Mo2CrN3 [R32, no. 155] by r2SCAN (remark: doubtful: it includes the strain energy of another functional's geometry) -> energy relative to the R-3 order 72.40 meV/atom